Calculated properties

Crystal, Method, Remark, ΔrE for separately adsorbed species [eV]
the reaction CH2NH* → CH2* + NH* on Ru(10-11), r²SCAN+rVV10//rev-vdW-DF2, not checked against measurements, -0.86